a regular O atom near the interface of amorphous SiO2 on rutile SnO2(101), 3.7 Å into the amorphous SiO2 from interface 1, total charge +1, reaction: O-H → H on another O, sought towards the channel's middle by r²SCAN + harmonic transition-state theory (remark: one path at one site in one model; a higher saddle may be missing; only H's modes are counted; no tunnelling; not checked against measurements) -> kinetic isotope effect on the reverse rate constant, k_H/k_D, at 125 °C 1.3, kinetic isotope effect on the reverse rate constant, k_H/k_D, at 400 °C 1.3